Compound	Symmetry	Case	Theory	Remark	Result
amorphous oxide of In and Ga in the atomic ratio 3:1	-	O atom (bonded to 3 In and 1 Ga at 1.85 to 2.26 Å), defect-free, melt-quenched sample 8	HSE06 on r²SCAN geometries	such values missed their lab check; a learned potential made the glass	C_Q(¹⁷O) -3.08 MHz
ferroelectric orthorhombic HfO2	-	F_O-Al_Hf associate, charge +1, spin 1/2, on the O site with 3 Hf at a mean 2.10 Å, about C1 symmetry, nucleus: Hf with 7 O at 2.01 to 2.55 Å, 2.55 Å from the atom with the most spin	DD-PBE0 on HSE06 geometries	a lower, rearranged state exists; the electron may be partly the host's own; the isotropic part lacks core polarization	¹⁷⁷Hf isotropic hyperfine parameter a_iso -5.25 MHz; ¹⁷⁷Hf dipolar HFC A_dip (A∥ = A_iso + 2A_dip) 0.86 MHz
ZrSiO4	I41/amd, No. 141	Ru_Zr	DFT (r2SCAN)	the spin is unsure	unpaired electron count at charge +2 2; unpaired electron count at charge +1 3; unpaired electron count at charge -1 5; unpaired electron count at charge -4 0.0; local magnetic moment on the Ru atom in charge state +2, within its PAW sphere 1.27 Bohr magnetons; local magnetic moment on the Ru atom in charge state +1, within its PAW sphere 2.11 Bohr magnetons
CH3CH2I* → CH2CH2I* + H* on Mo(110) already carrying 5.3 × 10¹⁴ I adatoms/cm²	-	periodic surface cell of 1.12 square nanometres	r²SCAN+rVV10//rev-vdW-DF2	the same calculation in rev-vdW-DF2 missed its lab check on clean surfaces' barriers; the barrier may be too high, as the path starts above the reactants' lowest state; any barrier to entering the layer is left out; the saddle is mainly another motion than the bond's breaking; further bonds break past the saddle	E_TS − E(gas-phase reactant) -0.22 eV
orthorhombic (Pca2_1) ZrO2(111) ferroelectric capacitor with Co(0001) electrodes at zero bias	-	film thickness: 6 cation planes, electrodes: hcp Co strained to the film, interfaces: abrupt, single domain, P reference: cubic fluorite	PBEsol with a finer k-mesh on r²SCAN+rVV10 geometries	the same calculation in r2SCAN+rVV10 missed its lab check; an electrode reconstructed; includes any change in the interface's bonding	switching-induced shift of the electron injection barrier (P away from minus toward the electrode) -0.03 eV
RuAl(110) (clean surface)	-	F atom (in C4F3; bonded to C; F-C 1.31 Å; one of 2 alike) of reacted hexafluorobutadiene (split into 3 × F (on Al and Ru) and C4F3 (on Al and Ru)), adsorbed at an areal density of 1.00/nm²	PBEsol ΔSCF on r²SCAN+rVV10 geometries	not checked against measurements; other products may be lower	ΔE_B(F 1s) + Φ(adsorbate-free surface), relative to gaseous C4F6 F bonded to C at 1.31 Å -2.46 eV
bare β-Si3N4(10-10)	-	C atom (bonded to 3 H and C; C-C 1.52 Å) of intact adsorbed ZnEt2, coverage 0.76 per nm²	PBEsol ΔSCF on r²SCAN+rVV10 geometries	its lab check passed, but had no case like this; at best metastable, as a reacted form is lower	binding energy E_b of the carbon 1s level with respect to the vacuum level of the surface without adsorbates (calibrated to one measured line) 289.91 eV
formation of H2O and SiF(OH)2(OCH2SiH3) from H2O2 and SiF(OH)2(CH2SiH3) in aqueous solution	-	1 molar in pure water, molecules treated as undissociated, explicit solvent omitted	ωB97M-V/C-PCM//B3LYP-D4	checked against only a few measurements	Gibbs free energy change for the reaction at 25 °C -300.7 kJ mol⁻¹
InP	F-43m, No. 216	In_P substitutional defect at a 90° Shockley partial with P core, Burgers vector 1/6⟨112⟩, line along ⟨110⟩, glide plane (111), core structure: glide set, with the double-period reconstruction, one defect per 16.7 Å of line	HSE06 on r²SCAN geometries	not checked against measurements	lowest-formation-energy charge state in the dislocation core, E_F at midgap 0.00 e; thermodynamically stable defect charge state in bulk, midgap Fermi level 1 e; Fermi level above the bulk VBM at which the defect at the core changes between charge states 0 and -1 0.99 eV; Fermi level above the bulk VBM at which the defect at the core changes between charge states -1 and -2 1.11 eV; (+2/+1) transition level above the bulk valence band maximum for the defect in bulk material 0.18 eV; (+1/0) transition level above the bulk valence band maximum for the defect in bulk material 0.73 eV
Mo3Si	Pm-3n, No. 223	Ta_Mo, rich limits from the elemental reference phases or the onset of spontaneous vacancy formation, neglecting secondary compound phases	RPBE on r²SCAN geometries	not checked against measurements	Ta impurity formation energy in the Mo-rich limit, referenced to bulk Ta -0.18 eV; Ta impurity formation energy in the Si-rich limit, referenced to bulk Ta -0.59 eV
a-Ga2O3	-	Ga atom (bonded to 5 O; 3.68 Å from the defect) at an O vacancy holding two H (charge 0; as two H on metals; the missing O was bonded to 3 Ga; nearest metals Ga at 1.8 Å, Ga at 1.9 Å, Ga at 2.0 Å, Ga at 2.8 Å and Ga at 3.2 Å)	DFT (r2SCAN)	not checked against measurements; a learned potential made the glass; with the core hole its sign may differ	initial-state Ga 1s core-level shift (CLS) from the mean Ga binding energy in the defect-free film 0.15 eV; initial-state Ga 1s core-level binding energy shift relative to the same atom in the defect-free structure -0.05 eV
tetragonal (P42/nmc) phase of HfO2 doped with Ba on 6.25% of cation sites, with 3.12% of the O sites vacant for charge compensation	-	coherent with the (001) plane of the polar phase at +2% biaxial strain, in its own most stable orientation, one SQS supercell (Hf30Ba2O62)	DFT (r2SCAN)	the same calculation in r2SCAN+rVV10 missed its lab check; the tetragonal cell is distorted, and is tetragonal only on average	energy above the polar Pca2_1 film 6.6 meV per formula unit
zinc-blende BP	F-43m	interstitial Si, neutral	PBEsol (partly with r²SCAN force constants) + T-matrix	not checked against measurements; from a small supercell, whose images affect the defect strongly	f_res,min from the phonon scattering phase shifts, sharp or broad resonance 4.8 THz
alpha-cristobalite SiO2 (101) surface carrying 4.9 × 10¹⁴ single silanols/cm²	-	band of the Si-O stretch of OH bonded to Hf and Si (one mode per cell) at the reacting site before the step O-HfI3* + H2O → O-HfI2(OH)* + HI (earlier: HfI4 binds at O-H and loses I as HI), slab model with a cell area of 1.6 nm²	r²SCAN+rVV10	not checked against measurements; less sure, as it couples to atoms that were held	infrared band strength per cell for out-of-plane polarisation 43 km/mol
α-AlF3(01-12), six-coordinated site	-	reaction Al* + F* + C2H6(g) → Al(C2H5)* + HF(g) at a top Al atom (originally bonded to 6 F), in-plane supercell area: 1.92 nm2	r²SCAN+rVV10	not checked against measurements	energy change on ligand uptake 2.20 eV
a-In2O3	-	O atom (neighbours In at 2.15 Å (which has 5 O), In at 2.16 Å (6 O), In at 2.25 Å (4 O), In at 2.34 Å (5 O); 2.33 Å from the defect) at an O vacancy (charge 0; the missing O was bonded to 4 In; nearest metals In at 1.7 Å, In at 2.2 Å, In at 2.3 Å, In at 2.6 Å and In at 3.8 Å)	HSE06 ΔSCF on r²SCAN geometries	not checked against measurements; a learned potential made the glass; it may ionize in a larger cell; includes a lasting rearrangement of the glass	ΔE_B(O 1s) with respect to the pristine-film O average 0.13 eV